Simulation summary

[anisotropic Eliashberg theory in PBEsol] LiPb3 (space group Pm-3m): critical temperature within the anisotropic Migdal–Eliashberg formalism = 4.8 K
[anisotropic Eliashberg theory in PBEsol] LiSn (space group P2/m, #10): critical temperature within the anisotropic Migdal–Eliashberg formalism = 0.9 K
[anisotropic Eliashberg theory in PBEsol] La3Yb (space group Pm-3m, #221): critical temperature within the anisotropic Migdal–Eliashberg formalism = 4.3 K
[anisotropic Eliashberg theory in PBEsol] PtIn2 (space group Fm-3m, #225): critical temperature within the anisotropic Migdal–Eliashberg formalism = 0.0 K
[anisotropic Eliashberg theory in PBEsol] RaAu (space group Cmcm, #63): critical temperature within the anisotropic Migdal–Eliashberg formalism = 0.0 K
[anisotropic Eliashberg theory in PBEsol] Hf3PdH2 (space group Pmmm): critical temperature within the anisotropic Migdal–Eliashberg formalism = 3.7 K
[anisotropic Eliashberg theory in PBEsol] Mg3GaN (space group Pm-3m, #221): critical temperature within the anisotropic Migdal–Eliashberg formalism = 0.0 K
[anisotropic Eliashberg theory in PBEsol] Li2MgZn (space group F-43m): critical temperature within the anisotropic Migdal–Eliashberg formalism = 0.4 K
[anisotropic Eliashberg theory in PBEsol] Ba2PtHg (space group Fm-3m, #225): critical temperature within the anisotropic Migdal–Eliashberg formalism = 1.1 K
[anisotropic Eliashberg theory in PBEsol] TaNb2Sn (space group P42/mmc, #131): critical temperature within the anisotropic Migdal–Eliashberg formalism = 14.2 K; vs observed: TaNb2Sn (Pm-3n): superconducting temperature 16.4 K
[anisotropic Eliashberg theory in PBEsol] antiperovskite Sc3InB (space group Pm-3m): critical temperature within the anisotropic Migdal–Eliashberg formalism = 5.7 K
[anisotropic Eliashberg theory in PBEsol] SrYPt2As2 (space group P63/mmc, #194): critical temperature within the anisotropic Migdal–Eliashberg formalism = 0.7 K
[anisotropic Eliashberg theory in PBEsol] ThSi2-type YSi2 (space group I41/amd): critical temperature within the anisotropic Migdal–Eliashberg formalism = 4.7 K
[anisotropic Eliashberg theory in PBEsol] PdPtAl2 (space group Fm-3m): critical temperature within the anisotropic Migdal–Eliashberg formalism = 3.0 K
[anisotropic Eliashberg theory in PBEsol] Li2HgPb (space group P4/mmm, #123): critical temperature within the anisotropic Migdal–Eliashberg formalism = 1.9 K
[anisotropic Eliashberg theory in PBEsol] LaH (space group Fm-3m): critical temperature within the anisotropic Migdal–Eliashberg formalism = 0.0 K